DFT results

At the r²SCAN level, tetragonal Be1 Hg1 Te2 [I-42d] (temperature: 900, carriers: electrons, doping: 19) shows a polar phonon's effective energy of 13 meV and a longitudinal modulus, as AMSET was given it of 82 GPa.
According to phonons at Γ and the response to a field (r2SCAN+rVV10), monoclinic Hg1 Se2 Te1 [C2/m] has a polar phonon's effective energy of 14 meV.
According to phonons at Γ and the response to a field (r2SCAN+rVV10), orthorhombic bismuth tantalate (temperature: 600, bands: hse06, carriers: electrons, doping: 19) has a polar phonon's effective energy of 63 meV.
At the r²SCAN level, orthorhombic BaSi2 [Pnma] (temperature: 300, carriers: electrons, doping: 19) shows a polar phonon's effective energy of 20 meV and a longitudinal modulus, as AMSET was given it of 61 GPa.
At the r2SCAN+U level, monoclinic Ag2 Ca4 O7 [P2_1/c] (temperature: 600, carriers: holes, doping: 19) shows a polar phonon's effective energy of 45 meV and a longitudinal modulus, as AMSET was given it of 154 GPa.
At the phonons at Γ and the response to a field (r2SCAN+rVV10) level, beta-As2Te3 [R-3m] shows a polar phonon's effective energy of 19 meV.
According to phonons at Γ and the response to a field (r2SCAN+U), orthorhombic O4 Sn1 Ti1 [Cmmm] has a polar phonon's effective energy of 77 meV.
At the phonons at Γ and the response to a field (r2SCAN+rVV10) level, hexagonal As3 Cl1 Sr5 [P6_3/mcm] shows a polar phonon's effective energy of 19 meV.
According to phonons at Γ and the response to a field (r2SCAN+rVV10), orthorhombic Sc2 Sn1 Te4 [Pnma] (temperature: 300, bands: hse06, carriers: holes, doping: 19) has a polar phonon's effective energy of 14 meV.
According to phonons at Γ and the response to a field (r2SCAN), tetragonal bismuth oxyselenide (Bi2O2Se) [I4/mmm] has a polar phonon's effective energy of 31 meV.
At the phonons at Γ and the response to a field (r2SCAN+rVV10) level, monoclinic Br4 Sn1 Sr1 [C2/m] shows a polar phonon's effective energy of 17 meV.